{"formula": "aluminum nitride", "case": "-4.5% uniaxial strain parallel to [112̄0]", "xc": "DFT (PBE)", "a [angstrom]": 3.124, "c-axis length [angstrom]": 5.057, "mass density [g/cm3]": 3.284, "mean NN distance [angstrom]": 1.878, "smallest first-neighbour distance of nitrogen [angstrom]": 1.878, "maximum distance from N to its first-shell neighbors [angstrom]": 1.908, "lab value": "unstrained AlN (hexagonal, P63mc): a = 3.11, c = 4.979 Å, density 3.26 g/cm³ (theoretical)"}